Calculated properties

Si (Fd-3m), ordered alloy with C on 1 of 16 Si sites, neutral Si15C cell of symmetry F-43m, in tension along [111], other stresses relaxed by DFT-r2SCAN (remark: the structure may change to another form before the highest stress) → transverse strain perpendicular to the loading direction and to [1-10] at 20% tensile strain -1.8 %, transverse strain perpendicular to the loading direction and to [1-10] at 22.5% tensile strain -1.9 %, transverse strain perpendicular to the loading direction and to [1-10] at 25% tensile strain -2.0 %
cubic Nb (Im-3m), tensile axis ∥ [110], all other σij = 0 by DFT-r2SCAN → ε_trans along [001] at ε_axial = +1% 0.0 %, ε_trans along [001] at ε_axial = +1.75% 0.0 %, ε_trans along [001] at ε_axial = +2.5% 0.1 %
hexagonal GaN (P63mc), wurtzite phase, under uniaxial compressive stress in the [2-1-10] direction by DFT-r2SCAN → transverse strain ε⊥ orthogonal to [0001] and the load under an applied compressive strain of 0.8% 0.3 %, transverse strain ε⊥ orthogonal to [0001] and the load under an applied compressive strain of 2% 0.6 %, transverse strain ε⊥ orthogonal to [0001] and the load under an applied compressive strain of 4% 1.2 %, transverse strain ε⊥ orthogonal to [0001] and the load under an applied compressive strain of 6% 1.9 %, transverse strain ε⊥ orthogonal to [0001] and the load under an applied compressive strain of 8% 2.5 %, transverse strain ε⊥ orthogonal to [0001] and the load under an applied compressive strain of 10% 3.1 %
cubic AlRu (Pm-3m), under [111] uniaxial compressive stress by DFT-r2SCAN (remark: past the first instability in r2SCAN) → lateral strain in the [1-10] direction at 24% axial compression 7.5 %, lateral strain in the [1-10] direction at 26% axial compression 8.3 %, lateral strain in the [1-10] direction at 28% axial compression 9.1 %, lateral strain in the [1-10] direction at 30% axial compression 9.9 %
monoclinic HfO2 (P21/c), baddeleyite phase, a < b < c, β = 100°, uniaxial compression along [100], all other stress components relaxed by DFT-r2SCAN → lateral strain in the [010] direction at 12% axial compression 4.3 %, lateral strain in the [010] direction at 14% axial compression 4.9 %
AlN (P63mc), ordered alloy with boron at a site fraction x = 1/8 on the aluminum sublattice, B4 parent lattice, cell formula Al7BN8, cell symmetry P3m1, total charge 0, tensile axis [0001], uniaxial stress conditions by DFT-r2SCAN (remark: past the peak, where the crystal may have given way) → transverse strain perpendicular to the loading direction and to [2-1-10] at 9.1% tensile strain -1.4 %
cubic CoSi2 (Fm-3m), CaF2-type, under uniaxial tensile stress along [100] by DFT-r2SCAN (remark: run without spin, though a magnetic state lies lower at the highest stress; past the first instability in r2SCAN) → transverse strain perpendicular to the loading direction and to [010] at 15% tensile strain -4.9 %, transverse strain perpendicular to the loading direction and to [010] at 17.5% tensile strain -5.5 %, transverse strain perpendicular to the loading direction and to [010] at 20% tensile strain -6.1 %, transverse strain perpendicular to the loading direction and to [010] at 22.5% tensile strain -6.6 %, transverse strain perpendicular to the loading direction and to [010] at 25% tensile strain -7.0 %, transverse strain perpendicular to the loading direction and to [010] at 27.5% tensile strain -7.4 %
trigonal SiO2 (P3121), low-quartz structure, tension ∥ [0001], all other σij = 0 by DFT-r2SCAN (remark: past the first instability in r2SCAN) → ε_trans along [2-1-10] at ε_axial = +47.5% -11.4 %
TaN (P-6m2), WC-type structure, in compression along [2-1-10], other stresses relaxed by DFT-r2SCAN → lateral strain in the [0001] direction at 12% axial compression 2.0 %, lateral strain in the [0001] direction at 14% axial compression 2.4 %, lateral strain in the [0001] direction at 16% axial compression 2.9 %, lateral strain in the [0001] direction at 18% axial compression 3.3 %, lateral strain in the [0001] direction at 20% axial compression 3.9 %
cubic Ge (Fd-3m), stretched along [100] with all other stress components relaxed to a constant 8 GPa hydrostatic pressure, stress and strain in excess of their hydrostatic values by DFT-r2SCAN → transverse strain perpendicular to the loading direction and to [010] at 15% tensile strain -3.7 %, transverse strain perpendicular to the loading direction and to [010] at 17.5% tensile strain -4.2 %, transverse strain perpendicular to the loading direction and to [010] at 20% tensile strain -4.8 %
CeO2 (Fm-3m), fluorite-type structure, in tension along [110], other stresses relaxed by DFT-r2SCAN → transverse strain perpendicular to the loading direction and to [001] at 1% tensile strain -0.6 %, transverse strain perpendicular to the loading direction and to [001] at 2.5% tensile strain -1.4 %, transverse strain perpendicular to the loading direction and to [001] at 5% tensile strain -2.6 %, transverse strain perpendicular to the loading direction and to [001] at 7.5% tensile strain -3.6 %, transverse strain perpendicular to the loading direction and to [001] at 10% tensile strain -4.5 %, transverse strain perpendicular to the loading direction and to [001] at 12.5% tensile strain -5.3 %
hexagonal Ru (P63/mmc), stretched along [2-1-10] with all other stress components relaxed to a constant 4 GPa hydrostatic pressure, stress and strain in excess of their hydrostatic values by DFT-r2SCAN → transverse strain perpendicular to the loading direction and to [0001] at 1% tensile strain -0.3 %, transverse strain perpendicular to the loading direction and to [0001] at 2.5% tensile strain -0.7 %, transverse strain perpendicular to the loading direction and to [0001] at 5% tensile strain -1.3 %, transverse strain perpendicular to the loading direction and to [0001] at 7.5% tensile strain -2.0 %, transverse strain perpendicular to the loading direction and to [0001] at 10% tensile strain -2.7 %, transverse strain perpendicular to the loading direction and to [0001] at 12.5% tensile strain -3.5 %
cubic Cu (Fm-3m), tensile axis ∥ [210], all other σij = 0 by DFT-r2SCAN → ε_trans along [001] at ε_axial = +1% -0.6 %, ε_trans along [001] at ε_axial = +2.5% -1.6 %, ε_trans along [001] at ε_axial = +5% -3.7 %, ε_trans along [001] at ε_axial = +6.2% -5.0 %, ε_trans along [001] at ε_axial = +7.5% -6.6 %, ε_trans along [001] at ε_axial = +8.8% -8.3 %
Al2O3 (R-3c), corundum-type structure, in tension along [10-1-1], other stresses relaxed by DFT-r2SCAN → ε_trans along [-12-10] at ε_axial = +1% -0.2 %, ε_trans along [-12-10] at ε_axial = +2.5% -0.6 %, ε_trans along [-12-10] at ε_axial = +5% -1.3 %, ε_trans along [-12-10] at ε_axial = +7.5% -2.0 %, ε_trans along [-12-10] at ε_axial = +8.8% -2.4 %, ε_trans along [-12-10] at ε_axial = +10% -2.8 %
cubic NbN (Fm-3m), tensile axis ∥ [111], all other σij = 0 by DFT-r2SCAN (remark: in r2SCAN the structure is unstable, or nearly so, even before it's strained) → transverse strain perpendicular to the loading direction and to [1-10] at 60% tensile strain -9.4 %
cubic C (Fd-3m), stretched along [100] with all other stress components relaxed to a constant 4 GPa hydrostatic pressure, stress and strain in excess of their hydrostatic values by DFT-r2SCAN (remark: past the first instability in r2SCAN) → ε_trans along [010] at ε_axial = +32.5% 1.6 %, ε_trans along [010] at ε_axial = +35% 2.1 %, ε_trans along [010] at ε_axial = +37.5% 2.5 %, ε_trans along [010] at ε_axial = +40% 3.1 %, ε_trans along [010] at ε_axial = +42.5% 3.4 %
cubic TiN (Fm-3m), tensile axis ∥ [110], all other σij = 0 by DFT-r2SCAN (remark: past the first instability in r2SCAN) → ε_trans along [001] at ε_axial = +30% -5.5 %, ε_trans along [001] at ε_axial = +32.5% -5.9 %, ε_trans along [001] at ε_axial = +35% -6.2 %, ε_trans along [001] at ε_axial = +37.5% -6.5 %, ε_trans along [001] at ε_axial = +40% -6.8 %, ε_trans along [001] at ε_axial = +42.5% -7.1 %
cubic InAs (F-43m), tensile axis ∥ [110], all other σij = 0 by DFT-r2SCAN → transverse strain perpendicular to the loading direction and to [001] at 15% tensile strain 0.4 %, transverse strain perpendicular to the loading direction and to [001] at 17.5% tensile strain 0.6 %, transverse strain perpendicular to the loading direction and to [001] at 20% tensile strain 0.7 %, transverse strain perpendicular to the loading direction and to [001] at 22.5% tensile strain 0.8 %, transverse strain perpendicular to the loading direction and to [001] at 25% tensile strain 0.8 %, transverse strain perpendicular to the loading direction and to [001] at 27.5% tensile strain 0.5 %
cubic Al2Au (Fm-3m), CaF2-type, under uniaxial tensile stress along [110] by DFT-r2SCAN → ε_trans along [001] at ε_axial = +15% -5.2 %, ε_trans along [001] at ε_axial = +17.5% -5.8 %, ε_trans along [001] at ε_axial = +20% -6.2 %, ε_trans along [001] at ε_axial = +22.5% -6.5 %, ε_trans along [001] at ε_axial = +25% -6.5 %
cubic Au (Fm-3m), tensile axis ∥ [111], all other σij = 0 by DFT-r2SCAN (remark: past the first instability in r2SCAN) → ε_trans along [1-10] at ε_axial = +18.8% -4.5 %, ε_trans along [1-10] at ε_axial = +20% -4.7 %
cubic Ta (Im-3m), tensile axis ∥ [211], all other σij = 0 by DFT-r2SCAN → transverse strain perpendicular to the loading direction and to [01-1] at 12.5% tensile strain -2.4 %, transverse strain perpendicular to the loading direction and to [01-1] at 15% tensile strain -2.7 %, transverse strain perpendicular to the loading direction and to [01-1] at 16.2% tensile strain -1.8 %
cubic GaAs (F-43m), tensile axis ∥ [221], all other σij = 0 by DFT-r2SCAN → ε_trans along [1-10] at ε_axial = +15% -0.3 %, ε_trans along [1-10] at ε_axial = +17.5% -0.3 %, ε_trans along [1-10] at ε_axial = +20% -0.3 %
hexagonal SiC (P63mc), 4H polytype, [10-10] uniaxial tension, all other stress components zero by DFT-r2SCAN → ε_trans along [-12-10] at ε_axial = +1% -0.2 %, ε_trans along [-12-10] at ε_axial = +2.5% -0.4 %, ε_trans along [-12-10] at ε_axial = +5% -0.8 %, ε_trans along [-12-10] at ε_axial = +7.5% -1.0 %, ε_trans along [-12-10] at ε_axial = +10% -1.2 %, ε_trans along [-12-10] at ε_axial = +12.5% -1.3 %
Ti (P63/mmc), in tension along [0001], other stresses relaxed by DFT-r2SCAN (remark: in r2SCAN the structure is unstable, or nearly so, even before it's strained) → ε_trans along [2-1-10] at ε_axial = +15% -4.0 %, ε_trans along [2-1-10] at ε_axial = +17.5% -4.8 %, ε_trans along [2-1-10] at ε_axial = +20% -5.5 %, ε_trans along [2-1-10] at ε_axial = +22.5% -6.1 %, ε_trans along [2-1-10] at ε_axial = +25% -6.5 %, ε_trans along [2-1-10] at ε_axial = +27.5% -6.9 %